DFT results

## Sc2IrCd [Pmmm]
r2SCAN results
V/N: 19.2 A^3/atom

## Co2KSe3 [P2_1/m, monoclinic]
r2SCAN results
magnetic moment: 0.00 μB/atom

## Ru5Si3 [Pbam], (201) surface
PBEsol results
work function Φ: 4.94 eV

## Ba5Bi2O2 (010) [Pnma, orthorhombic]
r2SCAN results
remark: may be polar
surface energy σ: 0.37 J/m^2